Simulation summary

With r²SCAN, we obtain for AuGaO<sub>2</sub> (R-3m, no. 166) a G of 60 GPa and an elastic modulus (E) of 162 GPa. With GGA-PBEsol, we obtain for Ti<sub>3</sub>NbIn<sub>2</sub>N<sub>2</sub> (P3m1, no. 156) a G of 91 GPa and an elastic modulus (E) of 229 GPa. Calculations on Zn<sub>2</sub>Sn<sub>2</sub>AsP<sub>3</sub> (C2, no. 5) with r²SCAN yield a G of 42 GPa and an elastic modulus (E) of 104.1 GPa. Calculations on Ti2Ni-type Hf<sub>2</sub>Rh with r²SCAN yield a G of 50 GPa and an elastic modulus (E) of 136 GPa. Calculations on BaCuSF (P4/nmm) with r²SCAN yield a G of 31 GPa and an elastic modulus (E) of 80 GPa. Calculations on PtSnTe (P2<sub>1</sub>3, no. 198) with r²SCAN yield a G of 61 GPa and an elastic modulus (E) of 153 GPa. With r²SCAN, we obtain for LaCo<sub>3</sub>GeC (P6/mmm, no. 191) (no spin) a G of 79.2 GPa and an elastic modulus (E) of 207 GPa. With r2SCAN+rVV10, we obtain for Cs<sub>2</sub>Mg<sub>2</sub>Te<sub>3</sub> (C2/m, no. 12) a G of 10 GPa and an elastic modulus (E) of 25 GPa.